Calculated properties

crystal & case & functional & remark & energy relative to the bulk rutile (P42/mnm) phase and free NH3 and H2O at 0 K [meV per cation] \\
\hline
a free-standing (110) film of 4 cation layers cut from rutile (P42/mnm) TiO2 & 2×1 cell, with 2 × (O replaced by NH) on each face per 38 Å² cell & r2SCAN on r2SCAN+rVV10 geometries & not checked against measurements; these methods wrongly put other TiO2 phases below rutile & 447.1 \\